SrCa3Cl8 [Pm-3m] by PET-OMat-S (machine-learned potential) (remark: doubtful: the cell and its end members may not have kept one structure) -> formation energy referenced to the Fm-3m phases of SrCl2 and CaCl2 5.326 meV atom⁻¹